DFT-r2SCAN gives tetragonal beryllium zinc phosphide BeZnP4 in #78 a shear modulus of 55 GPa and a Young's modulus of 135 GPa. DFT-r2SCAN predicts that HfTa2Co2CuInSn2 in P3m1 has a shear modulus of 86 GPa and a Young's modulus of 217 GPa. DFT-r2SCAN predicts that orthorhombic ordered Mg1.75Cd0.75Zn0.5As2 in #25 has a shear modulus of 25 GPa and a Young's modulus of 64 GPa. DFT-r2SCAN predicts that orthorhombic ordered Ta0.75Nb0.25As in #25 has a shear modulus of 103 GPa and a Young's modulus of 260 GPa. DFT-r2SCAN gives tetragonal Al2Ge3Mg3P8 in #81 a shear modulus of 39 GPa and a Young's modulus of 100 GPa. DFT-r2SCAN predicts that triclinic C2Nd16O23 in #1 has a shear modulus of 48 GPa and a Young's modulus of 128 GPa. DFT-r2SCAN gives tetragonal barium technetium oxide Ba4TcO6 in #123 a shear modulus of 51 GPa and a Young's modulus of 132 GPa. DFT-r2SCAN gives double perovskite AlO6Sr2Ta in #225 a shear modulus of 120 GPa and a Young's modulus of 297 GPa. DFT-r2SCAN predicts that Ca2P2O7·H2O in P21/c has a shear modulus of 30 GPa and a Young's modulus of 74 GPa. r²SCAN+rVV10 gives rhombohedral BF7Pb2 in #166 a shear modulus of 12 GPa and a Young's modulus of 30 GPa. DFT-r2SCAN predicts that monoclinic Al2BeN4Si in #7 has a shear modulus of 151 GPa and a Young's modulus of 370 GPa. r²SCAN+rVV10 predicts that rhombohedral bismuth selenide Bi10Se3 in #166 has a shear modulus of 19 GPa and a Young's modulus of 48 GPa. r²SCAN+U gives monoclinic gadolinium copper iron oxide Gd7Cu16FeO32 in #3 a shear modulus of 66 GPa and a Young's modulus of 175 GPa. DFT-r2SCAN predicts that tetragonal silver manganese sulfide AgMnS2 in #122 has a shear modulus of 10 GPa and a Young's modulus of 29 GPa. DFT-r2SCAN predicts that BeGa2SiN4 in Pc has a shear modulus of 145 GPa and a Young's modulus of 355 GPa. r²SCAN+rVV10 predicts that monoclinic nickel gold gallium sulfide Ni7AuGa16S32 in #12 has a shear modulus of 26 GPa and a Young's modulus of 65 GPa. DFT-r2SCAN predicts that monoclinic cesium lithium magnesium germanide Cs13LiMgGe16 in #14 has a shear modulus of 6 GPa and a Young's modulus of 16 GPa. DFT-r2SCAN predicts that triclinic ordered ScSiTe1.5Se1.5 in #1 has a shear modulus of 13 GPa and a Young's modulus of 31 GPa. DFT-r2SCAN predicts that orthorhombic As4CsRhRu3Sr in #25 has a shear modulus of 30 GPa and a Young's modulus of 77 GPa. DFT-r2SCAN gives monoclinic zinc tantalum oxide Zn4Ta2O9 in #15 a shear modulus of 49 GPa and a Young's modulus of 133 GPa. DFT-r2SCAN predicts that HfPt5In2 in I4/mmm has a shear modulus of 71 GPa and a Young's modulus of 190 GPa. DFT-r2SCAN predicts that orthorhombic titanium sulfide Ti3S in #63 has a shear modulus of 80 GPa and a Young's modulus of 203 GPa. DFT-r2SCAN gives trigonal molybdenum osmium iridium nitride Mo2OsIr2N in #156 a shear modulus of 193 GPa and a Young's modulus of 492 GPa. r²SCAN+rVV10 gives BiZn3O3F5 in P21/m a shear modulus of 43 GPa and a Young's modulus of 116 GPa.